Computed values

- AlGa14MnO24 in P1, No. 1: r²SCAN shear modulus μ 71 GPa, modulus of elasticity 188 GPa
- AlAg6Li2 in P42/mnm, No. 136, (111)-oriented surface: r²SCAN electron work function 3.49 eV
- AgNiY in Cmcm, No. 63, (001)-oriented surface, without spin polarization: r²SCAN specific surface energy 1.29 J m-2
- Sc3Hf2Sb3 in Pnma: r2SCAN+rVV10 magnetic moment per atom 0.00 μB/atom